Compound & System & Method & Remark & Result \\
\hline
gas-phase dissociative ionization e⁻ + Hf(OMe)3(SMe) → Hf(OMe)2(SMe)⁺ + OCH3 + 2 e⁻ & - & PBE0-D3(BJ)//ωB97X-D3(BJ) & not checked against measurements & thermochemical reaction threshold ΔE(0 K) 11.00 eV \\
tetragonal TiPbO3 & As interstitial & r²SCAN with HSE06 band edges & a lower state may be missing; the host's gap is unsure & (+3/-1) charge transition level above the VBM 2.08 eV; (+3/-1) charge transition level below the CBM 0.98 eV \\
HCl on bare C-type (bixbyite) In2O3(111) & adsorbed as the whole molecule, 0.56 per square nanometre & RPA@PBEsol//r²SCAN+rVV10 & not checked against measurements; at best metastable, as a reacted form is lower in r2SCAN+rVV10 & electronic adsorption energy ΔE_ads, exothermic negative -0.26 eV \\
Sn(NMe2)4 adsorbed on Si(111), with one H on each top Si atom & adsorbed as the whole molecule, 0.87 per square nanometre & rev-vdW-DF2//r²SCAN+rVV10 & not checked against measurements & electronic adsorption energy ΔE_ads, exothermic negative -0.47 eV \\
pristine Mo(110) & p-toluidine adsorbed, A = 1.12 nm², P = 10 Pa & transition-state theory on rev-vdW-DF2//r²SCAN+rVV10 & this method missed its lab check on desorption & base-10 logarithm of the equilibrium fractional coverage of the intact adsorbate at 250 °C, without reactions 0.0 \\
Ru(10-11) with adsorbed CCHCHCHCH(C)O & - & optB88-vdW//rev-vdW-DF2 & the same calculation in rev-vdW-DF2 missed its lab check & formation energy relative to CH4(g), H2O(g) and H2(g) 5.45 eV \\
Y in place of Hf paired with a vacancy of O at the 180° domain wall on (010) in polar orthorhombic (Pca21) HfO2 & with the tetragonal pattern kept and the polar layers in register, charge +1, defect at (0, 0, 0) and (0.25, -0.25, -0.25) of the non-polar parent's cell, 3-fold O site, one defect per 53 Å² of wall, wall moving with oxygen staying in its cation tetrahedron & r²SCAN+rVV10 & not checked against measurements & pristine-wall migration barrier for the same area of wall 0.264 eV \\
tetragonal HfO2 (P42/nmc) & lattice-matched to the polar phase's (011) plane under +2% biaxial strain, in its own preferred orientation by energy & r²SCAN+rVV10 & this method missed its lab check; the tetragonal cell is distorted, and is tetragonal only on average & total energy difference with respect to the Pca2_1 ferroelectric film 72.8 meV per formula unit \\
P42/nmc tetragonal ZrO2, Al on 6.25% of cation sites, compensating O vacancies on 1.56% of O sites & in-plane lattice fixed to the polar phase's (111) plane at +3% biaxial strain, most stable orientation of this phase, one Zr30Al2O63 special quasirandom structure & r²SCAN+rVV10 & this method missed its lab check; the tetragonal cell is distorted, and is tetragonal only on average & direction-averaged clamped-strain static permittivity 40.5; out-of-plane static dielectric constant (constant strain, fourfold axis ~55° from the surface normal) 30.9; minimum principal static dielectric constant (clamped, constant strain) 19.2; middle principal static relative permittivity at fixed strain 36.2; maximum principal static dielectric constant, strain-clamped 66.1 \\
Si3Ge (P-4m2) with Ga on 1.04% of the Si sites (3.8×10²⁰ cm⁻³) & ordered alloy, periodic array of neutral dopants, site beside 2 Si and 2 Ge, at the undoped r2SCAN lattice, site symmetry mm2, no spin-orbit coupling & TASK on r²SCAN geometries & the same calculation in HSE06 missed its lab check; another form is close in energy, and other methods may prefer it & theoretical change in Eg on adding as many holes to the undoped host in jellium 0.008 eV; hole effective mass from the plasma frequency (undoped host in jellium, same p) 0.295 m_0; unscreened Drude plasma frequency of the pure host with equivalent jellium-compensated hole doping 1.33 eV \\
gas-phase reaction GaMe2I → GaMeI + Me & - & a collision-limit estimate on ωB97M(2)//PBE0-D3(BJ) & not checked against measurements & upper bound on log10(k∞/s⁻¹) at 200 °C -16.2; upper bound on log10(k∞/s⁻¹) at 300 °C -10.1; upper bound on log10(k∞/s⁻¹) at 400 °C -5.9 \\
a-TiO2 slab with 4.1 surface OH per nm² & reaction O-H* + Ru(acac)3 → O-Ru(acac)2* + Hacac (Ru(acac)3 = tris(acetylacetonato)ruthenium), A = 1.46 nm², P = 10 Pa & transition-state theory on HSE06-D3(BJ)//r²SCAN+rVV10 & r2SCAN+rVV10 missed its lab check on sticking probabilities; a lower, reacted state exists; an upper limit; one patch of a glass that a learned potential made; the saddle covers only part of the step & lg(r_net / s⁻¹) per site, competing pathways excluded, T = 150 °C -3.1; lg(r_net / s⁻¹) per site, competing pathways excluded, T = 250 °C -1.2; lg(r_net / s⁻¹) per site, competing pathways excluded, T = 350 °C -1.7; lg(r_net / s⁻¹) per site, competing pathways excluded, T = 450 °C -2.0 \\
CNH* dissociation to CN* + H* at the (111) surface of iridium & - & rev-vdW-DF2 & this method missed its lab check & reaction barrier measured from the adsorbed reactant 1.24 eV \\
InGaZnO4 in the amorphous phase & In atom (bonded to 5 O; 3.01 Å from the defect) at an O vacancy (charge 0; the missing O was bonded to 1 In and 2 Ga; nearest metals Ga at 1.9 Å, In at 2.2 Å, Ga at 3.0 Å, In at 3.0 Å and Zn at 3.5 Å) & r2SCAN & not checked against measurements; a learned potential made the glass; includes a lasting rearrangement of the glass; with the core hole its sign may differ & In 1s binding energy shift in the initial-state approximation, relative to the In mean in the pristine film -0.13 eV; In 1s BE shift (initial state only, same atom, defective minus pristine) -0.07 eV \\
amorphous mixed oxide of indium, gallium and zinc in the atomic proportions 4:1:1 & O atom (bonded to 2 In and 1 Ga; 3.31 Å from the defect) at an O vacancy holding one H (charge -1; as H on metal; the missing O was bonded to 4 In; nearest metals Ga at 1.7 Å, In at 1.7 Å, In at 1.8 Å, In at 3.2 Å and Zn at 3.6 Å) & HSE06 on r²SCAN geometries & such values missed their lab check; a learned potential made the glass; it may ionize in a larger cell; metals trap two of the electrons, and in HSE06 such forms are almost never as stable as charge +1 & ¹⁷O quadrupole coupling constant (C_Q) 4.44 MHz \\
vacancy-compensated Mg-doped Pca2₁ Hf0.5Zr0.5O2, Mg on 3.12% of cation sites and vacancies on 1.56% of O sites & Zr16Hf15MgO63 SQS (one configuration), (111) film strained biaxially by 0%, collective polarization reversal with role reversal of polar and spacer layers & r²SCAN+rVV10 & - & average volume per cation in the transition-state structure 33.57 Å^3; theoretical energy gap (at the transition state) 4.39 eV \\
a shorted capacitor of polar (Pca21) Hf0.5Zr0.5O2 (001) between Mo(110) electrodes & 8 cation planes thick, ordered alloy, bcc Mo strained to fit the film, abrupt single-domain model, polarization counted from cubic fluorite, with Nb in place of all the outermost cations and 1/2 O added for each outermost cation at its top interface, polarized away from the top interface, planes counted from the interface that the polarization points away from & r²SCAN+rVV10 & not checked against measurements & layer-resolved out-of-plane cation–anion polar shift (cation layer 1) 0.00 Å; layer-resolved out-of-plane cation–anion polar shift (cation layer 2) 0.24 Å; layer-resolved out-of-plane cation–anion polar shift (cation layer 3) 0.26 Å; layer-resolved out-of-plane cation–anion polar shift (cation layer 4) 0.26 Å; layer-resolved out-of-plane cation–anion polar shift (cation layer 5) 0.27 Å; layer-resolved out-of-plane cation–anion polar shift (cation layer 6) 0.27 Å \\
gas-phase electron-impact dissociative ionization e + TaClBr4 → TaBr4⁺ + Cl + 2e & - & ωB97M-V//ωB97X-D3(BJ) & not checked against measurements & thermochemical reaction threshold ΔE(0 K) 10.46 eV \\
gas-phase formation of NbHI4 and Al(CH3)2I from NbI5 and AlH(CH3)2 via ligand exchange & - & ωB97X-D3(BJ) & - & R_Nb–I (reacting bond in reactant 1) 2.60 Å; Nb–I Mayer bond order in the first reactant (reacting bond) 1.27; Hirshfeld partial charge on the Nb atom of the first reactant 0.46 e; r(Al-H) for the reacting bond of reactant 2 1.59 Å; Al–H Mayer bond order in the second reactant (reacting bond) 0.94; Hirshfeld atomic charge q(Al) in the second reactant 0.55 e \\
post-reactive complex for RhCl(PF3)2 + Al(CH3)3 → Rh(CH3)(PF3)2 + Al(CH3)2Cl (ligand exchange, gas phase) & multiplicity = 1 & PW6B95-D3(BJ)//ωB97X-D3(BJ) & not checked against measurements & enthalpy minus the summed enthalpies of the isolated reactants, all at 298 K -182.9 kJ/mol \\
amorphous mixed oxide of indium, gallium and zinc in the atomic proportions 3:1:1 & O atom (neighbours Ga at 2.11 Å (which has 5 O), In at 2.16 Å (6 O), In at 2.17 Å (6 O), In at 2.28 Å (4 O); 3.07 Å from the defect) at an O vacancy (charge +1; the missing O was bonded to 4 In; nearest metals In at 2.1 Å, In at 2.2 Å, In at 2.6 Å, In at 2.6 Å and In at 3.7 Å) & HSE06 on r²SCAN geometries & a learned potential made the glass; the structure isn't a minimum in HSE06; it may ionize in a larger cell; this form is never the stable one in HSE06 & s-like net spin within the atom's PAW radius 0.007 electrons; p-orbital spin population in the atom's PAW sphere 0.041 electrons \\
gas-phase reaction Ru(tmm)(CO)2 + Si(CH3)(OSiH3)3 → Ru(Si(OSiH3)3)(CH3)(tmm)(CO)2 & second reactant: a molecular model of a methyl; surface modeled: a low-k organosilicate; tmm: trimethylenemethane & transition-state theory with Eckart tunneling on PBE0-D3(BJ)//ωB97X-D3(BJ) & not checked against measurements; the pair has a much lower bound form, so the molecule may stay on the site instead & log₁₀ of the rate coefficient in cm³ molecule⁻¹ s⁻¹ at 100 °C in the high-pressure limit -21.6; log₁₀ of the rate coefficient in cm³ molecule⁻¹ s⁻¹ at 200 °C in the high-pressure limit -20.7; log₁₀ of the rate coefficient in cm³ molecule⁻¹ s⁻¹ at 300 °C in the high-pressure limit -20.0; log₁₀ of the rate coefficient in cm³ molecule⁻¹ s⁻¹ at 400 °C in the high-pressure limit -19.5 \\
isolated neutral Rb–La atom pair & lowest state found, V(r)/(Z_1Z_2e²/4πε_0r) & scalar-relativistic r²SCAN & not checked against measurements & ratio of the interatomic potential to the unscreened nuclear Coulomb repulsion at 0.35 Å 0.0934; ratio of the interatomic potential to the unscreened nuclear Coulomb repulsion at 0.4 Å 0.0729; ratio of the interatomic potential to the unscreened nuclear Coulomb repulsion at 0.45 Å 0.0584; ratio of the interatomic potential to the unscreened nuclear Coulomb repulsion at 0.5 Å 0.0480; ratio of the interatomic potential to the unscreened nuclear Coulomb repulsion at 0.6 Å 0.0334; ratio of the interatomic potential to the unscreened nuclear Coulomb repulsion at 0.7 Å 0.0229 \\
gas-phase reaction Al(N(CH3)2)2(acac) → Al(N(CH3)2)(acac) + N(CH3)2 & acac: acetylacetonate & a collision-limit estimate on ωB97M(2)//PBE0-D3(BJ) with Lindemann falloff & not checked against measurements & log10(k_max / s⁻¹) at 300 °C in 100 Pa N2, with k_max an upper bound on the rate constant -14.1 \\